LDA run on AlP (P42/mnm) finished: formation energy = -0.54 eV/atom; vs experiment: AlP (F-43m): formation enthalpy -166.5 kJ/mol (single crystal, 298 K)
PBE0 run on Bi2SSn2Te4 (P-3m1) finished: calculated minimum vertical band gap = 1.296 eV
HSE06 run on Al2Ga2InN5 (Imm2) finished: calculated bandgap = 2.70 eV
HSE06 run on Ge2Ta (Fddd) (remark: without LO-TO splitting) finished: top zone-centre optical mode = 282 cm^-1
r2SCAN run on TiTaWMo (Pmmm) finished: frequency of the lowest Γ-point optical mode (negative values denote imaginary frequencies) = 124.4 cm^-1, electron-phonon interaction constant lambda = 0.884, mean free path of electrons at 300 K = 3.653 nm
PET-MAD-S 1.6 (machine-learned potential) run on YScV2O8 (I-4), +1.5% biaxial strain in the (001) plane finished: elastic strain energy = 4.400 meV per atom, average in-plane normal stress (+ tensile, − compressive) = 4.125 GPa
PBEsol run on WTiSi3C5 (P3m1) (remark: doubtful: the cell's symmetry or starting geometry may have kept it from a lower structure) finished: density of electronic states g(E) within roughly 0.2 eV on either side of the Fermi level = 0.341 states/eV per atom
TPSS run on InSnTe3 (P-31m) (remark: doubtful: it includes the strain energy of another functional's geometry) finished: formation energy = -0.19 eV/atom
PET-OMAD-S (machine-learned potential) run on MoTa3W4 (P4/mmm) finished: formation energy = -0.07 eV/atom
MS0 run on ORb6Te2 (Fm-3m) finished: average volume per atom = 38.8 Å3/atom
r2SCAN run on AgAu2Sn2 (P-3m1) finished: ρ_0λ along c = 11.12 10⁻¹⁶ Ω m²
r2SCAN run on LiInSeTe (R3m) finished: average volume per atom = 29.9 Å3/atom
PET-MAD-S 1.6+D3(BJ) (machine-learned potential) run on CsF6GaSn (P1), -2.4% [001] uniaxial strain (remark: doubtful: this method may have relaxed the cell to another structure than the given one; without LO-TO splitting) finished: top zone-centre optical mode = 569 cm^-1
PBEsol+D3 run on Al2GaInSb4 (P-4m2) (remark: doubtful) finished: effective mass of electrons = 0.11 m₀
DD-RSH-CAM+SOC run on Li2TlI3 (P-4m2), at 4 GPa finished: calculated bandgap = 3.33 eV
rigid-ion Morse (force field) run on Ca3O9Sc4 (R3) finished: frequency of the lowest Γ-point optical mode (negative values denote imaginary frequencies) = 142.2 cm^-1